According to r2SCAN, rhombohedral Sc$_3$In$_2$Al$_2$N$_7$ [R$\bar{3}$m] has a calculated band gap of 1.1 eV.
According to r2SCAN+SOC, monoclinic MgCdZn$_2$S$_4$ [Cm] ((001) biaxial strain, ε = +1.6%) has an energy relative to the unstrained cell of 2.993 meV/atom and a mean in-plane stress, positive in tension of 1.373 GPa.
At the r2SCAN level, PbSiC [Cm] shows a formation energy of 0.6 eV per atom.
According to HSE06, orthorhombic Ti$_2$NbAl$_2$ [Amm2] (lattice fixed to that of Ti$_2$VAl$_2$) has a calculated band gap of 0.0 eV.